Calculated properties

We ran r2SCAN+rVV10 on Na4AgI5 (R-3m) and found that its computed band-gap energy is 3.29 eV.
When CrB-type TaB is calculated with PBEsol, the N(E) within ~0.4 eV of EF is 0.208 states/eV per atom.
We ran HSE06 on Cs₂AgPbBr₆ (No. 87) and found that its computed band-gap energy is 0.00 eV.
We ran SevenNet-l3i5 (machine-learned potential) on Zr6C3N2 (C2/m) and found that its lowest optical phonon frequency at Γ (imaginary shown as negative) is 146.9 cm^-1.